Q: What does LDA give for wurtzite Al0.67Sc0.33N with La on 16.7% of the cation sites ((0001) film at +3% biaxial strain, one quasi-random Al24Sc16La8N48 cell) (remark: the same calculation in r2SCAN+rVV10 missed its lab check)?
A: The ε_∞ perpendicular to c is 6.43 and the ε_zz^∞ (z ∥ c) is 6.70.

Task: estimate the rev-vdW-DF2 result for BH_ads → B_ads + H_ads on the (111) surface of iridium (remark: this method missed its lab check).
Answer: intrinsic activation energy of the surface step, from the adsorbed reactant 0.40 eV

Task: estimate the HSE06 on r2SCAN+rVV10 geometries result for tetragonal (P42/nmc) ZrO₂ co-doped with 12.5 at.% Ga and 12.5 at.% Ta (cation basis) (stress-free, one quasi-random Zr24Ga4Ta4O64 cell) (remark: not checked against measurements).
Answer: calculated E_gap (counting any defect levels) 5.27 eV

Q: What does rev-vdW-DF2 give for CH₃C(C)CH adsorbed on the (110) facet of Mo₃Si with Si as the terminating layer?
A: The net charge of the adsorbed species by Bader analysis is -1.96 e, the Δφ on adsorption at 1.35 nm² per adsorbate is -0.27 eV and the highest-frequency harmonic mode of the adsorbate is 3043 1/cm.

Task: estimate the transition-state theory with Eckart tunneling on CCSD(T)//ωB97X-D3(BJ) result for the gas-phase reaction SiCl(CH3)3 + SiH3NHSiH3 → Si(CH3)3(N(SiH3)2) + HCl (second reactant: a molecular model of an imide bridge; surface modeled: silicon nitride) (remark: not checked against measurements).
Answer: log10 of the high-pressure-limit rate constant (cm³ molecule⁻¹ s⁻¹) at 100 °C -34.2, log10 of the high-pressure-limit rate constant (cm³ molecule⁻¹ s⁻¹) at 200 °C -30.3, log10 of the high-pressure-limit rate constant (cm³ molecule⁻¹ s⁻¹) at 300 °C -27.7 and log10 of the high-pressure-limit rate constant (cm³ molecule⁻¹ s⁻¹) at 400 °C -25.9

Task: estimate the PBEsol ΔSCF on r2SCAN+rVV10 geometries result for an In atom (bonded to 3 C, and to O of the surface) of intact adsorbed InMe3 on pristine MgO(100) (coverage 0.71 per nm²) (remark: not checked against measurements).
Answer: indium 3d5/2 core-electron binding energy relative to that of In bonded to 3 C in an isolated In(CH₃)₃ molecule -2.04 eV

Task: estimate the r²SCAN result for a nearest-neighbor B_{C}–Cᵢ pair in 4H-SiC (4H polytype, charge -1, Cs symmetry, atom: the defect's C, with 1 B and 3 Si as neighbours).
Answer: ω_E (stiffest axis, all other atoms clamped) 974 1/cm, ν̃_E (intermediate-stiffness axis, all other atoms fixed) 950 1/cm and lowest vibrational wavenumber from the single-atom partial Hessian (all other atoms frozen) 596 1/cm

Task: estimate the r²SCAN result for Zn-doped polar orthorhombic ZrO₂ (Pca2₁) with Zn on 3.12% of cation sites and charge-compensating vacancies on 1.56% of O sites (stress-free, one quasi-random Zr31ZnO63 cell, uniform polarization reversal with oxygen crossing the cation planes, through Pbcm) (remark: the same calculation in r2SCAN+rVV10 missed its lab check; real films switch at far lower fields).
Answer: ideal coercive field from the steepest point of the switching energy profile, forward 14.2 MV/cm and backward-switching intrinsic E_c, from the steepest gradient of the energy–polarization path 14.2 MV/cm

Task: estimate the LAK on r2SCAN geometries result for an O atom (bonded to 1 In, 1 Ga and 1 Zn; 3.83 Å from the defect) at interstitial H (charge -1; as a hydroxyl; nearest metals Ga at 2.3 Å, Zn at 2.5 Å, Zn at 2.6 Å, In at 3.0 Å and Zn at 3.1 Å) in amorphous InGaZnO₄ generated with a cooling rate of 3 K/ps (remark: such values missed their lab check; a learned potential made the glass; it may ionize in a larger cell; metals trap two of the electrons, and in HSE06 such forms are almost never as stable as charge +1).
Answer: ¹⁷O NMR quadrupolar coupling parameter C_Q 5.42 MHz

Task: estimate the PBEsol ΔSCF on r2SCAN geometries result for a nearest-neighbor C_{Si}–Niᵢ pair in diamond cubic Si (space group Fd3̄m, #227) (charge 0, atom: Si with 1 C at 2.00 Å, 1 Ni at 2.26 Å and 3 Si at 2.39 to 2.49 Å, 2.0 Å from the defect) (remark: such values missed their lab check; one k-point can split like atoms by about 0.3 eV; the frozen core may make Si's shifts 10 to 20% too large).
Answer: Si 2p core-level shift relative to the perfect crystal 0.57 eV

Task: estimate the HSE06 result for O added to a threefold-coordinated Si atom (bonded to three C) near the interface of SiO₂ with the polar surfaces of 4H-SiC (0.8 Å into the 4H-SiC from interface 1, the Si face, (0001), of 4H-SiC against SiO2) (remark: one site in one model).
Answer: total spin moment in charge state 0 1 Bohr magnetons, length of the shortest bond formed by the O atom, with Si, charge state 0 1.63 Å, IAO atomic charge of O for the defect in charge state 0 -0.56 e and largest Hirshfeld atomic magnetic moment, on O, in charge state 0 0.71 Bohr magnetons

Q: What does r2SCAN+rVV10 give for HfO₂ in the centrosymmetric orthorhombic Pbcn structure with aluminum and titanium substituting for 12.5% and 6.25% of the cations, respectively, and charge-balancing vacancies at 3.12% of the oxygen positions (stress-free, one quasi-random Hf26Al4Ti2O62 cell) (remark: not checked against measurements; the polar phase is strongly distorted)?
A: The E − E_Pca2_1 is 14.4 meV per formula unit.

Q: What does rev-vdW-DF2 give for cyclo[C(CH₂CH₃)(O)CCCHCH]* → cyclo[C(CH₂CH₃)(O)CCCCH]* + H* on Ru(101̄5)?
A: The breaking C-H bond distance at the TS is 1.69 Å, the ν_imag of the transition state (magnitude, slab frozen) is 886 1/cm, the net Bader charge on the adsorbate in the activated complex is -1.55 e and the zero-point vibrational energy correction to the forward reaction barrier is -0.18 eV.

Q: What does ωB97X-D3(BJ) give for gaseous RhOCl⁻ (quartet, anion of: chlorooxorhodium)?
A: The Rh–O separation is 1.738 Å, the Rh–Cl separation is 2.379 Å and the ∠Cl–Rh–O is 180 degrees.

Task: estimate the rev-vdW-DF2 result for CH₃/PtSi(011), Si-terminated, axes b < a < c (remark: this method missed its lab check on binding energies).
Answer: Gibbs adsorption energy within the harmonic approximation at 200 °C and 10 Pa -1.78 eV, Gibbs adsorption energy within the harmonic approximation at 300 °C and 10 Pa -1.55 eV and Gibbs adsorption energy within the harmonic approximation at 400 °C and 10 Pa -1.31 eV

Task: estimate the GGA-PBEsol result for vacancies created by randomly removing C atoms in TaC (space group Fm3̄m, #225) (12.0 per 100 lattice sites, or 24% of the C sites).
Answer: rms displacement u_rms of atoms from their lattice sites 0.05 Å and largest principal strain against the perfect crystal at equal volume (in any cell, uncertain by up to 2 points) 0.1 %

Q: What does PBE0-D3(BJ)/SMD//B3LYP-D4 give for the aqueous cleavage of the Nb-O bond of NbO(OH)2-ONbO(OH)2 (a cluster model of Nb2O5) by HF2⁻ (3 further explicit waters, etchant at 1 mol/L, a path on which the metal first binds the new group) (remark: this method missed its lab check; the change with temperature is unreliable; the metal has fewer neighbors than in many solids, so may react far more easily than its film; the metal may hold too few waters; ωB97M-V's barriers on metals are below measured ones; forms with a further bridge, which can be much lower, were left out)?
A: The log10(k_Eyring/s⁻¹) per bond at 80 °C with 1 mol/L etchant is 8.0.

Task: estimate the r2SCAN+rVV10//rev-vdW-DF2 result for SiCl₂F₂ adsorbed on the (111) facet of CoSi₂ with Si as the terminating layer (remark: the same calculation in rev-vdW-DF2 missed its lab check on binding energies).
Answer: Gibbs adsorption energy within the harmonic approximation at 200 °C and 10 Pa 0.86 eV, Gibbs adsorption energy within the harmonic approximation at 300 °C and 10 Pa 1.09 eV and Gibbs adsorption energy within the harmonic approximation at 400 °C and 10 Pa 1.33 eV

Task: estimate the PBEsol ΔSCF on r2SCAN+rVV10 geometries result for an In atom (in CH3In; bonded to C, and to N and Ga of the surface) of reacted InMe3 (split into CH3In (on Ga and N), CH3 (on N) and CH3 (on Ga)) on pristine GaN(101̄0) (coverage 1.01 per nm²) (remark: its lab check passed, but had no case like this; its calibration, in a metal, may not carry over; other products may be lower).
Answer: BE(In 3d5/2) relative to E_vac of the surface prior to adsorption (single-line experimental calibration) 449.88 eV

Q: What does RPBE//rev-vdW-DF2 give for Ni₂₃B₆ (space group Fm3̄m, #225) (remark: not checked against measurements)?
A: The formation energy is -0.18 eV per atom.

Q: What does ωB97M-V//ωB97X-D3(BJ) give for the gas-phase dissociation Mo(NtBu)Cl⁻ → Mo(NtBu) + Cl⁻ (remark: not checked against measurements; a ground state's spin is unsure)?
A: The ΔE_diss(0 K) is 2.80 eV.

Q: What does r²SCAN give for a nearest-neighbor C_{Si}–Hᵢ pair in alpha-quartz SiO₂ (space group P3₂21, #154) (charge +1, C1 symmetry, local vibrational mode: the 6th highest of 6, mostly of atoms other than the defect's H and C, in a phonon gap)?
A: The fractional contribution to the kinetic energy of the mode from one oxygen atom located 0.97 Å from the defect hydrogen is 0.51 and the fraction of the mode's kinetic energy on a nearby Si atom is 0.38.

Task: estimate the r²SCAN result for the point defect Sb_{N} in β-Si₃N₄ (charge +2, on the N site with 3 Si at 1.73 Å, atom: Sb with 5 N at 2.33 to 3.00 Å and 3 Si at 2.36 Å, part of the defect).
Answer: Sb Bader charge q (ground state) -0.58 e

Q: What does RPBE on r2SCAN+rVV10 geometries give for one W atom on free-standing graphene with a six-atom hole (one ring) whose 6 rim atoms each carry one H (remark: the same calculation in r2SCAN+rVV10 missed its lab check; a lower state that displaces an atom of the sheet isn't counted)?
A: The binding energy at the most stable site, relative to the free atom (positive = bound) is 0.90 eV and the most favorable site energy, adatom on the perfect sheet as reference is -0.84 eV.